[PBEsol on HSE06 geometries] 2H-aluminum nitride, W_Al defect, charge -1, spin 2, about Cs symmetry, nucleus: Al with 4 N at 1.83 to 1.90 Å, 3.32 Å from the atom with the most spin, mean of 2 alike (remark: sensitive to the k-mesh): aluminum-27 nuclear quadrupole coupling eQV_zz/h = -3.40 MHz, N↑ − N↓ in the atom's Voronoi cell = 0.028 electrons
[r²SCAN ΔSCF on r²SCAN+rVV10 geometries] α-Al2O3(0001) chlorinated to 5.1 terminal Cl and 5.1 bridging OH per nm², C atom (in C9H24HfN3; bonded to 3 H and N; one of 3 alike) of the adsorbed product of the step O-H* + Hf(NEtMe)4 → O-Hf(NEtMe)3* + HNEtMe, at a coverage of 0.73/nm² (remark: its lab check passed, but had no case like this; the product may have lower forms): C 1s binding energy (referenced to the vacuum level of the adsorbate-free surface, calibrated to one measured line) = 292.17 eV
[transition-state theory on HSE06-D3(BJ)//r²SCAN+rVV10 with a ωB97M-V cluster correction] (2×1) phase of H-capped Si(001), reaction GeH3SiH3(g) + H* → SiH3* + GeH4(g) (exchange with a surface group; the molecule's Si atom gives one of its own H atoms to the leaving group, and takes the surface's) at a surface Si atom, in-plane supercell area of 2.36 nm² (remark: not checked against measurements; a lower path may exist): decadic logarithm of the rate of passage over the barrier (s⁻¹ per empty site) starting from gas at 1 Torr and 400 °C = -10.2, decadic logarithm of the rate of passage over the barrier (s⁻¹ per empty site) starting from gas at 1 Torr and 600 °C = -7.2, decadic logarithm of the rate of passage over the barrier (s⁻¹ per empty site) starting from gas at 1 Torr and 800 °C = -5.3, decadic logarithm of the rate of passage over the barrier (s⁻¹ per empty site) starting from gas at 1 Torr and 1000 °C = -4.0, base-10 logarithm of the forward reaction rate constant (s⁻¹) from the adsorbed complex at 400 °C = -2.8, base-10 logarithm of the forward reaction rate constant (s⁻¹) from the adsorbed complex at 600 °C = 0.9
[RPBE//r²SCAN+rVV10] fluorinated wurtzite ZnO(10-10), with 11.9 F per nm², ligand transfer F* + AlCl(CH3)2 → Cl* + AlF(CH3)2, which hands Cl to a top Zn atom (originally bonded to 4 F and 1 O; already with 1 Cl in place of as many F), 1.34 nm² cell (remark: r2SCAN+rVV10 missed its lab check on barriers; a higher saddle may lie on the way; a lower path may exist; a more strongly bound state lies off this path; the surface is metastable, as it has a lower form): overall barrier including desorption (largest rise from any state to a later one) = 0.30 eV